* reaction of RhF6 with H2O2 to form Rh(OOH)F5 and HF in the gas phase: transition-state theory with Eckart tunneling on ωB97M-V//ωB97X-D3(BJ) (remark: this method missed its lab check on rates; in ωB97M-V at 300 °C it's limited by collisions, so only an upper bound; part of the path wasn't followed, so the barrier may be higher; needs a change of spin, so may be far slower; overstated, as the saddle lies below the reactants) log10 of the rate constant in cm³ molecule⁻¹ s⁻¹ (100 °C, quartet path, high-pressure limit) -9.4, log10 of the rate constant in cm³ molecule⁻¹ s⁻¹ (200 °C, quartet path, high-pressure limit) -9.3, log10 of the rate constant in cm³ molecule⁻¹ s⁻¹ (300 °C, quartet path, high-pressure limit) -9.3, log10 of the rate constant in cm³ molecule⁻¹ s⁻¹ (400 °C, quartet path, high-pressure limit) -9.3